Calculated properties

r2SCAN predicts that Ag substituting for Mg in MgZnO2 in Pmc21 (1 in 8) has a lattice constant a of 3.294 Å, a b of 5.602 Å, a unit cell dimension c of 5.211 Å, an avg. dopant–NN distance (4 neighbors) of 2.206 Å and a volume change per atom of 1.797 %.

PET-OMAD-S (machine-learned potential) predicts that a neutral silicon vacancy defect (VSi) in PtSiSr in P2_13 (24-atom supercell, referenced to the pure elements) has a defect formation enthalpy ΔH_f of 2.6 eV.

SCAN predicts that a neutral indium vacancy defect (VIn) (site 2 of 2) in AlGaInN3 in Pmm2 (24-atom supercell, referenced to the pure elements) (remark: doubtful: it includes the strain energy of another functional's geometry) has a defect formation enthalpy ΔH_f of 5.3 eV.

PBEsol predicts that the Al2CoIr(110) surface in P4/mmm (4.1 Å slab) has a surface energy of 2.4 J m-2.

r2SCAN gives Cd substituting for In (6-fold site) in Ni2In3 in P-3m1 (1 in 18) (remark: doubtful: it includes the strain energy of another functional's geometry) an energy of substitution of 0.4 eV.

LDA predicts that BiIMnSe2 in C2/m has a heat of formation of -0.5 eV atom⁻¹.

PBE gives an arsenic substitutional on tellurium (AsTe) in a sheet of Sb2Se2Te (1 of 7 replaced) an energy of substitution of 1.0 eV.

MACE-MPA-0 (machine-learned potential) gives AlGaIn2O6 in R3 a shear modulus (VRH average) of 79.49 GPa, a Hill-averaged Young's modulus of 207.9 GPa, an elastic stiffness c11 of 314.4 GPa, an elastic stiffness c12 of 152.3 GPa, an elastic stiffness c13 of 109.7 GPa and an elastic stiffness c33 of 262.9 GPa.

BLYP predicts that Al3As4In3PSb in Cm has a computed energy gap of 0.7 eV.

PBE predicts that Pt2CdSn in P-6m2 (remark: without LO-TO splitting) has a top zone-centre optical mode of 150 cm-1.

optB88-vdW gives the C3Hf2Zr(001) surface in Immm (19.8 Å slab) an E_vac − E_F of 3.9 eV.

LDA gives a 2D sheet of HfSe6Zr2 in C2/m (2L) an electron affinity (EA) of 5.5 eV.